DFT results

We ran DD-r2SCAN on Na on the Ga site in beta-Ga₂O₃ (Ga site in a shell of 6 O, mean radius 2.00 Å, charge states +2 and +1 with net moments of 2 μB and 1 μB respectively) (remark: from an extrapolated curve; such barriers missed their lab check, and real ones can be far lower) and found that its classical capture barrier from the configuration-coordinate curves (electron capture at charge +2) is 1.43 eV.

When the recoil ejection of F from the surface of F/Mo(110) at a coverage of 7.2 atoms/nm² (outermost F atom with 3 F-Mo bonds to the surface, recoil along the outward surface normal, 0.84 nm² cell, 0 K) is calculated with RPBE on r2SCAN geometries (remark: the same calculation in r2SCAN missed its lab check on differences between elements' cohesive energies), the frozen-atom removal energy (to take neutral F far away with every atom frozen) is 4.92 eV.

When vanadium on the Si site in zinc-blende SiC (N↑ − N↓ equivalent to 1 μB at q = 0 and 2 μB at q = -1) is calculated with HSE06 + one-dimensional multiphonon theory (remark: other routes probably dominate; depends on where the coupling is taken; such values missed their lab check badly, and real capture can be far faster), the direct multiphonon capture cross-section at 300 K (electron capture at charge 0) is 3.6e-21 cm², the direct multiphonon capture cross-section at 150 K (electron capture at charge 0) is 5.3e-21 cm², the direct multiphonon capture cross-section at 450 K (electron capture at charge 0) is 2.9e-21 cm², the direct multiphonon capture coefficient at 300 K (electron capture at charge 0) is 7.6e-14 cm³/s and the activation energy of the capture cross-section near 300 K (electron capture at charge 0) is -0.01 eV.

When AlF adsorbate on D0₂₃-type ZrAl₃(110), Al termination is calculated with RPBE//rev-vdW-DF2 (remark: the same calculation in rev-vdW-DF2 missed its lab check), the adsorption energy (negative if bound) is -1.51 eV and the formation energy (against Al(s), HF(g) and H2(g)) is -1.45 eV.

We ran HSE06 on interstitial H in wurtzite BeO (P6₃mc) (N↑ − N↓ equivalent to 0 μB at q = +1 and 1 μB at q = 0, higher-lying local minimum at q = 0) (remark: one charge is never the lowest (negative U)) and found that its mass-weighted displacement ΔQ between the charge states (+1/0) is 2.01 amu^½ Å and its largest displacement of an atom between the charge states (+1/0) is 0.40 Å.

When Si–O bond cleavage in Si(OH)₂F-OSi(OH)₃ (a cluster model of SiO₂) by F⁻ in aqueous solution (without additional explicit water molecules, etchant 1 mol L⁻¹, associative route) is calculated with B3LYP-D4/C-PCM (remark: this method missed its lab check; with so few waters the barrier may be far off), the Gibbs energy rise at 25 °C (between the two points that set ωB97M-V's barrier) is 60.9 kJ/mol.

When the reaction Zr(N(CH3)2)3Cp(g) + Si2Cl6(g) + 4 H2(g) → ZrSi2(s) + 3 CH3NCH2(g) + 5/2 C2H4(g) + 6 HCl(g) is calculated with rev-vdW-DF2 (remark: this method missed its lab check, putting depositions too far uphill), the electronic reaction energy is 8.37 eV, the reaction free energy with each gas at 1 bar (200 °C) is 3.92 eV, the reaction free energy with each gas at 1 bar (300 °C) is 3.04 eV and the reaction free energy with each gas at 1 bar (400 °C) is 2.16 eV.

When cleavage through a sheet of Cd on Cu sites in the (100) plane of Cu (Fm-3m) (3.92 Cd per nm² or 1 per 4 primitive cells of the plane, neutral cell, cut between atomic planes 1.79 Å apart) is calculated with r2SCAN+rVV10 on r2SCAN geometries (remark: not checked against measurements), the change in the rigid work of separation per Cd atom (from the pure crystal's) is -0.76 eV, the peak traction (in rigid separation, estimated at r2SCAN's peak opening) is 22.1 GPa and the relative change in the peak traction (from the pure crystal's, estimated at r2SCAN's peak opening) is -12.5 %.

When a metal with a share of the trapped electrons at interstitial H (charge -1; with two electrons trapped on metals) in amorphous InGaO_x (In/Ga = 1/5) is calculated with r2SCAN ΔSCF (remark: not checked against measurements; a learned potential made the glass; without the cell's charged background, about 0.2 eV higher per unit of positive charge; some sites may ionize in a larger cell; most sites include a lasting rearrangement of the glass; most sites are probably less stable than at charge +1), the core-level In 3d binding-energy shift (relative to its element's mean in the defect-free film, mean over 23 sites where that is In) is -0.44 eV, the core-level In 3d binding-energy shift (relative to its element's mean in the defect-free film, lowest of 23 sites where that is In) is -0.90 eV, the core-level In 3d binding-energy shift (relative to its element's mean in the defect-free film, highest of 23 sites where that is In) is -0.07 eV, the core-level In 3d binding-energy shift (relative to its element's mean in the defect-free film, mean over the 3 sites where it's bonded to 3 O) is -0.46 eV, the core-level In 3d binding-energy shift (relative to its element's mean in the defect-free film, mean over the 16 sites where it's bonded to 4 O) is -0.47 eV and the core-level In 3d binding-energy shift (relative to its element's mean in the defect-free film, mean over the 4 sites where it's bonded to 5 O) is -0.33 eV.

When the etch step (*Ge)SiH3 + HCl(g) → *GeH + SiH3Cl(g) (HCl breaking the last Si-Ge back bond) on H-terminated Ge(111) (one H per surface Ge atom) (periodic slab with a lateral area of 1.25 nm²) is calculated with HSE06-D3(BJ)//r2SCAN+rVV10 (remark: its k-points omit Γ, so the gap may be too wide), the computed gap of the thin slab with its surface states (before the step) is 1.82 eV, the highest occupied level of the slab (before the step, relative to vacuum) is -4.87 eV, the lowest unoccupied level of the slab (before the step, relative to vacuum) is -3.05 eV, the computed gap of the thin slab with its surface states (at the transition state) is 1.83 eV, the computed gap of the thin slab with its surface states (after the step, with any gaseous product gone) is 1.82 eV and the highest occupied level of the slab (after the step, with any gaseous product gone, relative to vacuum) is -4.87 eV.

When lithium in place of an molybdenum atom in amorphous MoN (mean value over the sites sampled) is calculated with r²SCAN (remark: not checked against measurements; a learned potential made the glass; other atoms move most in some hops; only 2 sites gave a value; sites were chosen for an easy hop of the host's atom), the barrier to hop into a neighbouring Mo vacancy is 0.48 eV.

We ran ωB97M-V//r2SCAN+rVV10 on SiH3(NMe2) adsorbed on AlN(0001), with three F for every four top Al atoms (coverage 1.00 × 10¹⁴ cm⁻², molecular state) (remark: not checked against measurements; the slab has an unscreened polarization field; a bond of the surface opens) and found that its adsorption energy (negative if bound) is -2.11 eV.

We ran r2SCAN with half a core hole on an O atom (neighbours Ga at 1.88 Å (which has 4 O), Zn at 1.97 Å (4 O), Zn at 1.99 Å (4 O), Zn at 2.13 Å (5 O)) in amorphous multicomponent oxide with In, Ga and Zn cations in a mole ratio of 1:1:2 (sample 8, generated by quenching, no defect introduced, smeared by 1 eV, energy axis anchored to the peak position measured for ZnO) (remark: such values missed their lab check; a learned potential made the glass) and found that its onset of the O K-edge absorption (where the cross-section reaches 0.25 Mb) is 532.59 eV, its centroid of the O K-edge absorption (over 528 to 548 eV) is 539.04 eV, its peak energy of the O K-edge absorption (1st of 3 peaks) is 535.0 eV, its peak energy of the O K-edge absorption (2nd of 3 peaks) is 537.7 eV and its peak energy of the O K-edge absorption (3rd of 3 peaks) is 542.6 eV.

When Li on Ga's site next to Sn on Ga's site in wurtzite GaN (P63mc) (charge 0, spin 1/2, about C1 symmetry, nucleus: N with 3 Ga at 1.94 to 1.95 Å and 1 Li at 2.34 Å, with the most spin) is calculated with HSE06, the principal ¹⁴N hyperfine value (smallest in size) is -8.17 MHz, the principal ¹⁴N hyperfine value (middle in size) is -8.23 MHz, the principal ¹⁴N hyperfine value (largest in size) is 102 MHz and the core-polarization part of the isotropic ¹⁴N hyperfine coupling is -37.1 MHz.

We ran DD-r2SCAN on F on the O site neighboring Zr on the Hf site in orthorhombic hafnium oxide (HfO₂) (Pca2₁) (minimum-energy configuration at every charge state) (remark: not checked against measurements) and found that its lowest principal value of the elastic dipole (positive if it expands the crystal) (charge +1, Fermi level at the valence band top) is -2.4 eV, its middle principal value of the elastic dipole (positive if it expands the crystal) (charge +1, Fermi level at the valence band top) is 2.2 eV and its highest principal value of the elastic dipole (positive if it expands the crystal) (charge +1, Fermi level at the valence band top) is 3.9 eV.

When the gas-phase protolysis WOCl4 + CH3C(O)OH → WO(CH3C(O)O)Cl3 + HCl is calculated with ωB97X-D3(BJ), the W-O distance (new bond in the first product) is 2.04 Å, the W-O Mayer bond order (new bond in the first product) is 1.09, the Hirshfeld charge on the W in the first product is 0.71 e, the H-Cl distance (new bond in the second product) is 1.28 Å and the H-Cl Mayer bond order (new bond in the second product) is 0.99.

When the Si–N scission reaction between F⁻ and a water-solvated silicon nitride cluster (SiF₃-N(SiH₃)₂) (without additional explicit water molecules, etchant 1 mol L⁻¹, associative route) is calculated with B3LYP-D4/C-PCM (remark: this method missed its lab check; rough, as its top isn't a saddle; with so few waters the barrier may be far off; ωB97M-V's Si-N barriers are far below those from measured etch rates), the Gibbs energy rise at 25 °C (between the two points that set ωB97M-V's barrier) is 185.4 kJ/mol.

When a surface O atom (bonded to 2 Ta, and to Ti of the adsorbate; 1.7 Å below the adsorbate-free surface's top heavy atom; one of 2 alike) beside the adsorbed product of the step O-H* + TiCl4 → O-TiCl3* + HCl on amorphous Ta₂O₅ bearing 4.7 OH groups per square nanometer (areal coverage of 0.79 per square nanometer) is calculated with HSE06 ΔSCF on r2SCAN+rVV10 geometries (remark: its lab check passed, but had no case like this; one small patch, and a learned potential made the glass; the surface is metastable, as it has a lower form; the product may have lower forms), the core-level O 1s binding energy (from the vacuum level of the adsorbate-free surface, calibrated to one measured line) is 535.22 eV and the core-level O 1s binding-energy shift (relative to the substrate's own line) is -0.10 eV.

We ran HSE06+D3(BJ)//r2SCAN+rVV10 on F on 1L 1T-ZrS₂ (one adsorbed atom) (remark: not checked against measurements; the program warned about an electronic state; may depend on the cell and k-mesh) and found that its adsorption energy from the free atom (negative if bound) is -2.019 eV.

When monoclinic (P21/c) ZrO₂ with La on 3.12% and Sc on 3.12% of cation sites and compensating vacancies on 1.56% of O sites (cell and ions relaxed to zero stress, single Zr₃₀LaScO₆₃ SQS cell) is calculated with HSE06 on r2SCAN+rVV10 geometries (remark: not checked against measurements), the computed band gap (counting any defect levels) is 4.90 eV.

When a Zn atom (bonded to 5 O; 3.38 Å from the defect) at interstitial H (charge +1; as a hydroxyl; nearest metals In at 2.5 Å, Zn at 2.5 Å, In at 2.6 Å, In at 2.8 Å and In at 3.0 Å) in amorphous multicomponent oxide with In, Ga and Zn cations in a mole ratio of 4:1:1 is calculated with HSE06 on r2SCAN geometries (remark: such values missed their lab check; a learned potential made the glass), the quadrupole coupling C_Q of ⁶⁷Zn is -12.1 MHz.

We ran ωB97M-V//r2SCAN+rVV10 on the ligand transfer F* + HBr → Br* + HF, which hands Br to a top Al atom (originally bonded to 5 F) on alpha-AlF₃ (01-12), 5-fold coordinated site (lateral cell area of 1.92 nm²) (remark: not checked against measurements; the ligand ends on another atom) and found that its reaction energy (from the separated reactants to the separated products) is 0.33 eV.

We ran r2SCAN with HSE06 band edges on Fe on the Ta site in ferroelectric LiTaO₃ (R3c) (dopant-favourable growth limit, (Δμ_Fe, Δμ_Ta) = (-2.65, -8.51) eV with respect to the elements) (remark: not checked against measurements) and found that its formation energy with Fermi level at valence band top (charge +4) is -1.76 eV, its formation energy with Fermi level at valence band top (charge +2) is 0.21 eV, its formation energy with Fermi level at valence band top (charge +1) is 1.21 eV, its formation energy with Fermi level at valence band top (charge 0) is 2.24 eV, its formation energy with Fermi level at valence band top (charge -1) is 4.39 eV and its formation energy with Fermi level at valence band top (charge -2) is 6.45 eV.

When B on the N site neighboring C on the N site in h-BN (P6₃/mmc) (at the measured lattice, charge 0, spin 1/2, about C1 symmetry, nucleus: C with 4 B at 1.50 to 1.87 Å, part of the defect, 1.87 Å from the atom with the most spin) is calculated with r2SCAN on HSE06 geometries (remark: in a test radical the isotropic part was over 25% off the all-electron value), the isotropic ¹³C hyperfine coupling a is 18.0 MHz and the axial ¹³C hyperfine coupling b (A∥ = a + 2b) is 9.52 MHz.

When La on Hf's site near the interface of monoclinic HfO2(001) on amorphous SiO2 (0.9 Å into the monoclinic HfO2 from interface 2, at a site bonded to 7 O) is calculated with HSE06 (remark: one site in one model; a metastable level; involves a charge at which the stack's own anions bond to each other; this method missed its lab check), the transition level above valence band of monoclinic HfO2 (+1/0) is 1.51 eV, the transition level below conduction band of monoclinic HfO2 (+1/0) is 4.17 eV, the transition level above valence band of amorphous SiO2 (+1/0) is 2.12 eV and the transition level below conduction band of amorphous SiO2 (+1/0) is 5.35 eV.

We ran r²SCAN on AlSb (F-43m) with Se on 3.12% of the Sb sites (5.4×10²⁰ cm⁻³) (periodic array of neutral dopants, at the undoped r2SCAN+rVV10 lattice, site symmetry -43m) (remark: not checked against measurements) and found that its mean nearest-neighbor distance of Se is 2.610 Å, its displacement of Se from the lattice site is 0.00 Å and its mean nearest-neighbor distance of the replaced atom in the undoped host is 2.667 Å.

We ran r²SCAN on Ag migration by the interstitial mechanism in Ni3Si (Pm-3m) and found that its Bader charge of Ag (at the transition state) is -0.62 e, its magnetic moment of Ag (at the transition state) is 0 μB, its relaxation volume (at the transition state) is 29.2 Å³, its shortest Ag-Ni distance (at the transition state) is 2.24 Å and its shortest Ag-Si distance (at the transition state) is 2.29 Å.

When interstitial O in cubic titanium carbide (TiC) (Fm-3m) (O pushes one C aside and takes its lattice position, O₂ atmosphere at 1 bar, barring compound formation) is calculated with r²SCAN (remark: not checked against measurements; beyond the dilute limit, so only a formal value), the log10 of the solubility in O atoms per host atom (100 °C) is 11.3, the log10 of the solubility in O atoms per host atom (400 °C) is 4.5 and the log10 of the solubility in O atoms per host atom (800 °C) is 1.4.

When the reaction Ru(CH2CHCHCH2)(PhEt)(g) + 4 CH3OH(g) → Ru(s) + 6 C2H4(g) + 4 HCHO(g) (PhEt: ethylbenzene) is calculated with optB88-vdW//rev-vdW-DF2 (remark: this method missed its lab check, putting depositions too far uphill), the electronic reaction energy is 5.32 eV, the reaction free energy with each gas at 1 bar (200 °C) is 0.71 eV, the reaction free energy with each gas at 1 bar (300 °C) is -0.11 eV and the reaction free energy with each gas at 1 bar (400 °C) is -0.91 eV.

We ran HSE06 on K on the Ti site in rhombohedral lead zirconium titanium oxide (Pb₂ZrTiO₆) (R3m) (remark: this charge state isn't settled) and found that its distance from the K atom to its nearest neighbour, O (charge +1) is 2.47 Å, its displacement of the K atom from the lattice site (charge +1) is 0.72 Å, its distance from the K atom to its nearest neighbour, O (charge -1) is 2.43 Å, its displacement of the K atom from the lattice site (charge -1) is 0.76 Å, its distance from the K atom to its nearest neighbour, O (charge -3) is 2.25 Å and its displacement of the K atom from the lattice site (charge -3) is 0.23 Å.

When the band of the Hf-O stretch of OH bonded to Hf (the highest in wavenumber of 3 such; one mode per cell) at the reacting site after the step O-HfCl(OH)2* + H2O → O-Hf(OH)3* + HCl (earlier: HfCl4 binds at O-H and loses Cl as HCl, then H2O replaces the grafted group's Cl with OH, releasing HCl (twice)) on α-cristobalite SiO2(101) with 4.9 single silanols per nm² (1.6 nm² cell) is calculated with PBEsol (remark: not checked against measurements; the product may have lower forms; less sure, as it couples to atoms that were held), the infrared intensity (per cell, field normal to the surface) is 86 km/mol.

When an O atom (bonded to 3 Ga and 1 Zn; to 2 Ga and 1 Zn without the defect; 3.84 Å from the defect) at interstitial H (charge +1; as a hydroxyl; nearest metals Ga at 2.5 Å, Ga at 2.5 Å, Zn at 2.9 Å, In at 3.0 Å and In at 3.9 Å) in amorphous multicomponent oxide with In, Ga and Zn cations in a mole ratio of 1:2:1 is calculated with LAK on r2SCAN geometries (remark: such values missed their lab check; a learned potential made the glass), the quadrupole coupling C_Q of ¹⁷O is 5.37 MHz.